DFT results

formula	symmetry	method	plasma frequency ωp [eV]	root-mean-square Fermi velocity [×10⁵ m/s]	ρλ [×10⁻¹⁶ Ω m²]	minimum unscreened plasma frequency [eV]	max. plasma freq. [eV]	ρ0λ along the best axis [×10⁻¹⁶ Ω m²]
Ba2PdIn2	C2/m, no. 12	DFT-r2SCAN	2.80	3.62	25.9	1.72	3.86	14.3
TiRu3P2	Pmc21	DFT-r2SCAN	1.33	1.77	52.2	1.16	1.48	45.9
Li3Ag2NpS6	C2/m	DFT-r2SCAN	1.23	2.19	79.2	0.52	1.87	39.7
La2RhIr3Ga4	P-4m2, no. 115	DFT-r2SCAN	3.60	4.81	19.0	2.78	3.95	15.8
Sc6Bi2As	P-62m, no. 189	DFT-r2SCAN	1.30	1.74	53.5	1.24	1.42	48.3
Mg2InBi2	P21/m, no. 11	r²SCAN+rVV10	3.74	7.33	27.4	3.28	4.23	22.2
CaHfRh4Si4	P4/mmm	DFT-r2SCAN	3.10	5.29	29.0	2.73	3.27	25.5
Tl3Pu2VS6	C2/m, no. 12	DFT-r2SCAN	0.58	1.78	280	0.22	0.88	132